At the r2SCAN meta-GGA level, the bcc W(110)/W(110) interface with 3.5 × 10¹⁴ Cl atoms/cm² between the two sides (stack given from the bottom upwards, close-packed rows aligned) (remark: this method missed its lab check; an idealized interface; a lower structure may exist) shows a separation energy per unit area at the weakest plane of 3.77 J/m2.